Calculations on the W_Hf-Zr_Hf associate in monoclinic hafnium oxide (charge 0, spin 1, about C1 symmetry, nucleus: Hf with 7 O at 2.04 to 2.24 Å, 3.4 Å from the atom with the most spin) with HSE06 (remark: hardly checked against measurements for such a metal; the isotropic part lacks core polarization) yield a smallest-magnitude principal value of the ¹⁷⁷Hf hyperfine tensor of 5.66 MHz, an intermediate-magnitude principal value of the ¹⁷⁷Hf hyperfine tensor of 5.98 MHz and a ¹⁷⁷Hf principal hyperfine coupling constant (largest in magnitude) of 6.50 MHz.